DFT results

With PET-OMat-S (machine-learned potential), we obtain for tetragonal VMoC (I-4m2) a formation energy from the elements of -0.2 eV per atom.
With r2SCAN, we obtain for rhombohedral ScSb2FeO6 (R3m) (remark: doubtful: it includes the strain energy of another functional's geometry) a formation energy from the elements of -2.0 eV per atom.